| Compound | Space group | Functional | Result |
|---|---|---|---|
| LuMnFeO4 | R3m | r²SCAN+U+rVV10 | ρ_calc 6.66 g/cc; formation energy with respect to competing phases 37 meV per atom |
| CaF6Sn2 | Ibam, no. 72 | DFT (PBE) | ρ_calc 3.86 g/cc; formation energy with respect to competing phases 14 meV per atom; cohesive energy E_c 4.49 eV per atom |
| Ca4Pd3 | P6/mmm, no. 191 | r2SCAN meta-GGA | ρ_calc 4.80 g/cc; formation energy with respect to competing phases 329 meV per atom; cohesive energy E_c 3.25 eV per atom; total density of states (TDOS) at E_F 0.53 per eV per atom |
| Al2Rh | Pnma, no. 62 | r2SCAN meta-GGA | ρ_calc 5.98 g/cc; formation energy with respect to competing phases 49 meV per atom; cohesive energy E_c 5.04 eV per atom; total density of states (TDOS) at E_F 0.27 per eV per atom |
| Ba2HO3Sc | I4mm, no. 107 | r2SCAN meta-GGA | ρ_calc 5.22 g/cc; cohesive energy E_c 5.50 eV per atom |
| As2NiTi2 | P6_3/mmc, no. 194 | DFT (PBE) | ρ_calc 6.50 g/cc; formation energy with respect to competing phases 66 meV per atom; cohesive energy E_c 5.02 eV per atom; total density of states (TDOS) at E_F 0.26 per eV per atom |
| INa3O | P6_3/mmc, no. 194 | r2SCAN meta-GGA | ρ_calc 2.79 g/cc; formation energy with respect to competing phases 104 meV per atom; cohesive energy E_c 2.79 eV per atom |
| Cu2ScS3 | R3m | DFT (PBE) | ρ_calc 4.07 g/cc; formation energy with respect to competing phases 8 meV per atom; cohesive energy E_c 4.32 eV per atom; total density of states (TDOS) at E_F 0.35 per eV per atom |
| BeCoFeV | F-43m, no. 216 | r2SCAN meta-GGA | ρ_calc 7.23 g/cc; cohesive energy E_c 4.65 eV per atom |
| Fe2GeO5 | C2/c, no. 15 | r²SCAN+U | ρ_calc 5.44 g/cc; formation energy with respect to competing phases 20 meV per atom |
| B3F11Na2 | C2, no. 5 | DFT (PBE) | ρ_calc 1.54 g/cc; formation energy with respect to competing phases 14 meV per atom; cohesive energy E_c 5.01 eV per atom |
| Ca3Mn4Sc2O11 | C2/m | r²SCAN+U | ρ_calc 4.37 g/cc |
| BNbTc | Cmcm, no. 63 | r2SCAN meta-GGA | ρ_calc 9.01 g/cc; formation energy with respect to competing phases 108 meV per atom; cohesive energy E_c 6.82 eV per atom; total density of states (TDOS) at E_F 0.68 per eV per atom |
| Ga3TaZn5 | Cmcm, no. 63 | r2SCAN meta-GGA | ρ_calc 8.86 g/cc; formation energy with respect to competing phases 78 meV per atom; cohesive energy E_c 2.69 eV per atom; total density of states (TDOS) at E_F 0.32 per eV per atom |
| TiIn | P4/mmm | r2SCAN meta-GGA | ρ_calc 7.13 g/cc; total density of states (TDOS) at E_F 0.69 per eV per atom |
| Na2S4Zn3 | Ibam, no. 72 | r²SCAN+rVV10 | ρ_calc 3.37 g/cc; formation energy with respect to competing phases 92 meV per atom; cohesive energy E_c 3.18 eV per atom |
| AsLaO6Ti | P312, no. 149 | r2SCAN meta-GGA | ρ_calc 5.21 g/cc; formation energy with respect to competing phases 77 meV per atom; cohesive energy E_c 5.94 eV per atom |
| AcNSn | P2_1/c, no. 14 | r²SCAN+rVV10 | ρ_calc 8.14 g/cc; formation energy with respect to competing phases -4 meV per atom; cohesive energy E_c 4.94 eV per atom; total density of states (TDOS) at E_F 0.02 per eV per atom |
| Cu3O2Rb | C2/c, no. 15 | r2SCAN meta-GGA | ρ_calc 4.16 g/cc; cohesive energy E_c 3.78 eV per atom |
| Al2InTe4Tl | I422, no. 97 | r²SCAN+rVV10 | ρ_calc 5.99 g/cc; cohesive energy E_c 3.31 eV per atom |
| O3Pr2Se2Ti2 | I4/mmm, no. 139 | r2SCAN meta-GGA | ρ_calc 6.19 g/cc; formation energy with respect to competing phases 115 meV per atom; total density of states (TDOS) at E_F 0.18 per eV per atom |
| Cu2O5PbSc2 | P2_1/m, no. 11 | r²SCAN+rVV10 | ρ_calc 5.87 g/cc; formation energy with respect to competing phases 52 meV per atom; cohesive energy E_c 5.72 eV per atom |
| ordered Sr0.5Ca0.5CuO2 | I-42m, no. 121 | DFT (PBE) | ρ_calc 5.11 g/cc; formation energy with respect to competing phases 24 meV per atom; cohesive energy E_c 4.60 eV per atom; total density of states (TDOS) at E_F 0.20 per eV per atom |
| Al2Be3EuO7 | R3m, no. 160 | r2SCAN meta-GGA | ρ_calc 4.93 g/cc; formation energy with respect to competing phases 18 meV per atom; cohesive energy E_c 6.25 eV per atom |